Calculated properties

r2SCAN+rVV10 run on MgMoO4 in C2/c finished: Pugh's ratio B/G = 1.37, longitudinal sound velocity = 5.33 km/s, shear wave velocity = 3.24 km/s, average sound velocity = 3.58 km/s, θ_Debye = 471 K, minimum lattice thermal conductivity = 1.3 W/(m·K)
DFT-r2SCAN run on La2Ni4BiAs3 in P-4m2 finished: imaginary dielectric function ε_2 (interband only) at 3 eV = 11, imaginary dielectric function ε_2 (interband only) at 5 eV = 7.6
DFT-r2SCAN run on Li2CuAl2 in R-3m finished: bare intraband plasma frequency ħω_p = 6.51 eV, lowest principal unscreened plasma frequency = 5.94 eV, lowest plasmon frequency = 14.47 eV, opaque-surface solar absorptance α_sol = 41 %, luminous transmittance of a 10 nm thick film = 16 %, energy width ΔE of the hyperbolic window = 0.00 eV
DFT-r2SCAN run on Zr2CoGe2 in C2/m finished: n(Zr 4d) per atom summed over filled states = 3.1, E_F-referenced center of mass of the occupied Zr 4d partial DOS = -2.29 eV, n(Co 3d) per atom summed over filled states = 7.9, E_F-referenced center of mass of the occupied Co 3d partial DOS = -2.21 eV, n(Ge 4s) per atom summed over filled states = 1.3, E_F-referenced center of mass of the occupied Ge 4s partial DOS = -9.52 eV
DFT-r2SCAN run on Y7O6F9 in C2 finished: mean Y Bader volume = 12.2 Å³, mean O Bader volume = 14.1 Å³, mean F Bader volume = 13.3 Å³
DFT-r2SCAN run on MgV2Rh9 in P4/mmm finished: mean Mg Bader volume = 5.0 Å³, mean V Bader volume = 9.0 Å³, mean Rh Bader volume = 15.7 Å³
DFT-r2SCAN run on KGd2AgS4 in Cmcm finished: NN Ag–S separation = 2.50 Å, NN Gd–S separation = 2.77 Å, NN K–S separation = 3.10 Å
DFT-r2SCAN run on PaAs2 in P4/nmm finished: n(Pa 6d) per atom summed over filled states = 3.0, n(Pa 5f) per atom summed over filled states = 1.7, E_F-referenced center of mass of the occupied Pa 5f partial DOS = -1.55 eV, n(As 4s) per atom summed over filled states = 1.5, E_F-referenced center of mass of the occupied As 4s partial DOS = -10.84 eV, n(As 4p) per atom summed over filled states = 3.3
r2SCAN shifted to the HSE06 gap run on Ag4O2N2S in Pna21 finished: n(0) = 2.31, optical dielectric constant = 5.33, refractive index at a wavelength of 589 nm = 2.47, long-wavelength birefringence = 0.114, birefringence value (Δn) at λ = 589 nm = 0.180, absorption threshold for vertical transitions at α = 1 μm⁻¹ = 2.61 eV
DFT-r2SCAN run on Zr2Rh6C in Fm-3m finished: R(450 nm) = 54 %, R(550 nm) = 49 %, R(633 nm) = 53 %, R(650 nm) = 54 %
r2SCAN with spin–orbit coupling run on YO in P-3m1 finished: hole-band spin splitting = 0.00 meV, coefficient α of the SOC-induced valence-band spin splitting = 0.00 eV Å, conduction-band spin splitting = 0.00 meV, spin-splitting parameter α of the conduction band = 0.00 eV Å
DFT-r2SCAN run on V2IrGa in Immm finished: absorption cross section per particle volume (C_abs/V) for a small sphere immersed in water, 400 to 700 nm = 10 μm²/μm³, absorption cross section per particle volume (C_abs/V) for a small sphere immersed in water, 700 to 1350 nm = 3.7 μm²/μm³
DFT-r2SCAN run on Sc2Hf2N3 in C2/m finished: average QTAIM charge of Sc = 1.66 e, average QTAIM charge of Hf = 1.32 e, average QTAIM charge of N = -1.99 e
r2SCAN+U run on Ca6NpO8 in Fm-3m finished: abs(m_spin) on Np (SOC) = 2.44 Bohr magnetons, total spin moment M_spin with spin–orbit coupling (SOC) = 2.86 μB per formula unit
DFT-r2SCAN run on Zr3Ti4 in P63/m finished: imaginary dielectric function ε_2 (interband only) at 3 eV = 16, imaginary dielectric function ε_2 (interband only) at 5 eV = 7.1
DFT-r2SCAN run on RbGe3NbO9 in P-6c2 finished: Pugh's ratio B/G = 1.85, longitudinal sound velocity = 5.45 km/s, shear wave velocity = 3.06 km/s, average sound velocity = 3.40 km/s, θ_Debye = 404 K, minimum lattice thermal conductivity = 1.0 W/(m·K)
r2SCAN+rVV10 run on K3NaU3S8 in R-3m finished: theoretical smallest valence-to-conduction band separation at the same k-point = 0.61 eV, theoretical band-gap energy (incl. SOC) = 0.44 eV
r2SCAN+rVV10 run on C10H22Cl6Ga2Se2 in P-1 finished: mean Ga Bader volume = 11.5 Å³, mean C Bader volume = 9.1 Å³, mean H Bader volume = 6.5 Å³, mean Se Bader volume = 25.3 Å³, mean Cl Bader volume = 33.5 Å³
DFT-r2SCAN run on LaZnIn4 in P21/m finished: maximum ρλ over the transport axes = 17.7 ×10⁻¹⁶ Ω m²
DFT-r2SCAN run on Ca2MgZn3 in P63/mmc finished: n(Zn 3d) per atom summed over filled states = 10, E_F-referenced center of mass of the occupied Zn 3d partial DOS = -7.21 eV
DFT-r2SCAN run on Li3PuTi2S6 in C2/m finished: plasma frequency = 1.27 eV, Fermi-surface rms average of v_F = 2.24 ×10⁵ m/s, product of electrical resistivity ρ and carrier mean free path λ = 77.4 ×10⁻¹⁶ Ω m², minimum plasma energy ħω_p = 0.14 eV, maximum plasma frequency = 1.78 eV, best-axis ρλ = 42.6 ×10⁻¹⁶ Ω m²
DFT-r2SCAN run on Na2Cu3Ge4O12 in P-1 finished: μ_0M = 0.045 T
DFT-r2SCAN run on La2Ni3ZnGe4 in P-4m2 finished: plasma frequency = 4.41 eV, Fermi-surface rms average of v_F = 5.47 ×10⁵ m/s, product of electrical resistivity ρ and carrier mean free path λ = 14.4 ×10⁻¹⁶ Ω m², minimum plasma energy ħω_p = 3.07 eV, maximum plasma frequency = 4.95 eV, best-axis ρλ = 11.4 ×10⁻¹⁶ Ω m²
DFT-r2SCAN run on Ba2Ag3InSn4 in P-4m2 finished: modulus of the indium nuclear quadrupole coupling e²Qq/h = 119 MHz, highest In NQR frequency = 19.8 MHz
DFT-r2SCAN run on VW5Mo2 in I4/mmm finished: N_3d(E_F) of V in states/(eV·V atom) = 0.59, N_5d(E_F) of W in states/(eV·W atom) = 0.31, N_4d(E_F) of Mo in states/(eV·Mo atom) = 0.35
DFT-r2SCAN run on Ho3Co2Ge4 in C2/m finished: maximum ρλ over the transport axes = 45.8 ×10⁻¹⁶ Ω m²
r2SCAN+rVV10 run on RbCuCrTe2S in P21/m finished: n(Rb 4p) per atom summed over filled states = 6.0, E_F-referenced center of mass of the occupied Rb 4p partial DOS = -11.45 eV, n(Cu 3d) per atom summed over filled states = 9.8, E_F-referenced center of mass of the occupied Cu 3d partial DOS = -2.54 eV, n(Cr 3d) per atom summed over filled states = 4.8, E_F-referenced center of mass of the occupied Cr 3d partial DOS = -2.11 eV
DFT-r2SCAN run on Ag2CuInS4 in I-4 finished: B_0 = 68 GPa
DFT-r2SCAN run on Mn2PdAu9 in P4/mmm finished: n(Mn 3d) per atom summed over filled states = 5.4, E_F-referenced center of mass of the occupied Mn 3d partial DOS = -3.78 eV, n(Pd 4d) per atom summed over filled states = 9.5, E_F-referenced center of mass of the occupied Pd 4d partial DOS = -2.11 eV, n(Au 5d) per atom summed over filled states = 9.7, E_F-referenced center of mass of the occupied Au 5d partial DOS = -4.60 eV
DFT-r2SCAN run on UMn4Al8 in I4/mmm finished: NN Mn–Al separation = 2.57 Å, NN U–Al separation = 3.03 Å
DFT-r2SCAN run on BaCaPdAu in R3m finished: ε_1 at 633 nm = -5.1, absorptive part ε_2 of the complex permittivity for 633 nm light = 12
DFT-r2SCAN run on LaAg4Zn2 in I4/mmm finished: absorption cross section per particle volume (C_abs/V) for a small sphere immersed in water, 400 to 700 nm = 21 μm²/μm³, absorption cross section per particle volume (C_abs/V) for a small sphere immersed in water, 700 to 1350 nm = 5.0 μm²/μm³